Computed values

According to r2SCAN+rVV10, a tetragonal PbZr0.5Ti0.5O3(001) thin film (space group P4mm) with vanadium (001) top and bottom electrodes shorted together (16 cation planes thick, ending in (Zr,Ti)O2 below and PbO above, ordered alloy, bcc V strained to fit the film, single domain, polarized away from the top interface) (remark: not checked against measurements; the electrode is strained by up to 5.3%; an interface reacted) has an out-of-plane strain at the film centre with respect to bulk constrained to the same in-plane lattice of -1.0 %.
According to r2SCAN+rVV10, wurtzite Zn0.67Mg0.33O(0001) sandwiched between short-circuited W-terminated WN(0001) electrodes (8 cation planes thick, ordered alloy with zigzag chains of the rarer cation, NiAs-type WN strained to fit the film, single domain) (remark: not checked against measurements; an interface reacted) has an out-of-plane strain at the film centre with respect to bulk constrained to the same in-plane lattice of 0.2 %.